tetragonal P42/nmc HfO2 with Y substituting 6.25% of the cation sites and charge-compensating vacancies on 1.56% of the O sites, clamped to the polar phase's (001) plane at 0% biaxial strain, in its own lowest orientation, one quasi-random Hf30Y2O63 cell | r2SCAN (remark: the same calculation in r2SCAN+rVV10 missed its lab check; the tetragonal cell is distorted, and is tetragonal only on average) | relative energy with respect to the ferroelectric Pca2_1 film 45.4 meV per formula unit
Si(110) surface with each topmost Si atom bonded to one H atom, etch step (*Si)(*SiH)Si(OH)2 + H2O(g) + NH3(g) → (*SiH)Si(OH)3 + *SiH + NH3(g) (H2O breaking the Si-Si back bond, with NH3 as the proton's relay; once the site has reacted with 1 H2O), 1.25 nm² cell | r2SCAN+rVV10 | zero-point vibrational energy (ZPVE) correction to the coadsorption energy of the two unreacted molecules 0.16 eV | ZPVE term in ΔE_r (sep. reactants → sep. products) -0.02 eV
gas-phase protolysis Ru(EtCp)(dmpd) + HCOOH → Ru(HCOO)(dmpd) + EtCpH, EtCpH: 1-ethylcyclopentadiene, dmpd: 2,4-dimethylpentadienyl | ωB97X-D3(BJ) | entropy change of the reaction at 298 K and 1 bar 32.3 J/(mol K) | vibrational zero-point term in Δ_rH -4.2 kJ/mol
a shorted capacitor of polar (Pca21) Hf0.5Zr0.5O2 (111) between Pt(111) electrodes, 6 cation planes thick, ordered alloy, fcc Pt strained to fit the film, abrupt single-domain model, polarization counted from cubic fluorite, with 1 O added for each outermost cation at its top interface, polarized toward the top interface | r2SCAN+rVV10 (remark: not checked against measurements; an electrode reconstructed; an energy is sensitive to the k-mesh; an electrode reconstructed in the reference capacitor; includes any change in the interface's reconstruction) | uncorrected ΔE_ox (stoichiometric → oxidised interface, vs. O2 at 0 K) -0.89 eV per O added
tetragonal ordered Ga0.5Al0.5Sb (P-4m2, no. 115), Ta_i center, an ordered alloy | HSE06 (remark: a lower state may be missing; this method missed its lab check on levels) | 0–0 transition energy for electron capture starting from charge state +2 0.60 eV | reorganisation energy λ for electron capture by a centre of charge +2 0.11 eV | mean phonon energy ħω for electron capture at q = +2 21 meV | Huang–Rhys factor (lower bound) for electron capture in the +2 charge state 5.3 | classical barrier for nonradiative electron capture in the +2 charge state 0.55 eV | vertical emission energy for radiative electron capture by the +2 state 0.49 eV
CH3O adsorbed on Rh(111) precovered with 1.9 (Cp) per nm², 1.57 nm² cell | rev-vdW-DF2 (remark: this method missed its lab check on clean surfaces; the clean surface's cell may differ in width) | change in adsorption energy relative to the clean surface (positive = weaker binding) 0.16 eV
a-In-Ga-O (cation ratio In:Ga = 1:2), O atom (bonded to 2 In and 1 Ga; 2.63 Å from the defect) at an O vacancy (charge 0; the missing O was bonded to 1 In and 2 Ga; nearest metals Ga at 1.6 Å, In at 1.7 Å, Ga at 1.9 Å, Ga at 3.0 Å and Ga at 3.4 Å) | r2SCAN (remark: such values missed their lab check; a learned potential made the glass) | oxygen-17 quadrupolar coupling C_Q 5.58 MHz | quadrupole asymmetry parameter η 0.66
hydroxylated (010) surface of β-Ga2O3 with OH densities of 5.8 nm⁻² (terminal) and 5.8 nm⁻² (bridging), Hf atom (in C8H26HfN4; bonded to 4 N, and to 2 O of the surface) of reacted Hf(NMe2)4 (turned into C8H26HfN4 (with H2 from the slab, on O)), coverage 0.73 per nm² | r2SCAN+rVV10 (remark: other products may be lower) | shortest Hf–N bond 2.09 Å | longest Hf–N bond 2.33 Å | r(Hf_ads–O_surf) 2.20 Å | height above the topmost non-hydrogen atom of the adsorbate-free surface 1.1 Å
gaseous Ti(SiH3)(NMe2)3, name: tris(dimethylamido)(silyl)titanium | G0W0@ωB97X-D3(BJ)//ωB97X-D3(BJ) (remark: not checked against measurements) | E_B of occupied level 7 (numbered from the HOMO, degenerate levels grouped) 13.9 eV | E_B of occupied level 8 (numbered from the HOMO, degenerate levels grouped) 15.1 eV | E_B of occupied level 9 (numbered from the HOMO, degenerate levels grouped) 15.4 eV | E_B of occupied level 10 (numbered from the HOMO, degenerate levels grouped) 15.6 eV | E_B of occupied level 11 (numbered from the HOMO, degenerate levels grouped) 16.1 eV | E_B of occupied level 12 (numbered from the HOMO, degenerate levels grouped) 16.5 eV
(0001)-oriented α-Al2O3 with a hydroxylated surface (15.3 bridging OH sites/nm²), band of the Mo-O stretch of O bonded to Al and Mo (one mode per cell) at the reacting site after the step O-MoCl4* + H2O → O-MoCl3(OH)* + HCl (earlier: MoCl5 binds at O-H and loses Cl as HCl), 1.4 nm² cell | r2SCAN+rVV10 (remark: such values missed their lab check in r2SCAN+rVV10; the product may have lower forms) | wave number (harmonic) 893 cm⁻¹ | ω_harm (D in place of H) 888 cm⁻¹
HfOsP (P-62m) | TASK (remark: not checked against measurements; the lattice has imaginary phonons at 295 K in one or more functionals) | (ρ₀λ)_a, constant mean free path 30.2 ×10⁻¹⁶ Ω m² | ρ₀λ product along c (constant mean free path approximation) 8.50 ×10⁻¹⁶ Ω m² | ρλ averaged over directions at constant λ 16.3 ×10⁻¹⁶ Ω m²
wurtzite AlN (P63mc), Br on N's site, charge +2 | PBEsol (partly with r2SCAN force constants) + T-matrix (remark: not checked against measurements; the defect's scattering is probably a little low; a charged defect's resonance can depend on the cell's size) | frequency of the lowest phonon-scattering resonance, sharp or broad, determined from scattering phase shifts 4.0 THz
a-In-Ga-O (cation ratio In:Ga = 1:1), Ga atom (neighbours O at 1.84, 1.87 and 1.87 Å; H at 1.67 Å; nearest metal Ga at 2.98 Å; 1.67 Å from the defect) at an O vacancy holding one H (charge +1; as H on metal; the missing O was bonded to 3 Ga; nearest metals Ga at 1.7 Å, Ga at 2.0 Å, Ga at 2.3 Å, Ga at 3.3 Å and In at 3.5 Å) | r2SCAN (remark: such values missed their lab check; a learned potential made the glass) | C_Q(⁷¹Ga) -11.4 MHz | quadrupole asymmetry parameter η 0.56
cubic PtAl2 (Fm-3m, no. 225), interstitial Ar diffusion, at rest Ar takes a site of Pt and pushes that atom out | r2SCAN+rVV10 on rescaled r2SCAN geometries (remark: not checked against measurements; the lowest interstitial has a host atom off its site, which may take a high barrier to reach; in the undisturbed crystal it would dissolve less, bind to vacancies much more strongly and perhaps move faster; the saddle has a very soft mode, so its vibrations are rough; reaching this path from the most stable site may cost more) | 3D diffusion barrier with r2SCAN zero-point correction 1.73 eV
GaN (0001) slab carrying 0.75 F per top Ga, ligand transfer F* + TiCl4 → Cl* + TiFCl3, which hands Cl to a top Ga atom (originally bonded to 3 N and 3 F), 1.40 nm² cell | r2SCAN+rVV10 (remark: other bonds change too; the polar slab has an unscreened field) | zero-point vibrational energy correction to the adsorption energy before reaction 0.02 eV | zero-point correction to ΔE_r, non-interacting reactants to non-interacting products 0.02 eV
the fourth intermediate in the aqueous cleavage of the Ge-O bond of GeF3-OSi(OH)3 (a cluster model of a silicate of Ge) by H3PO4, 3 further explicit waters, etchant at 1 mol/L, associative path; at this point: adduct | B3LYP-D4/C-PCM | germanium–oxygen separation along the bond to the leaving group 1.974 Å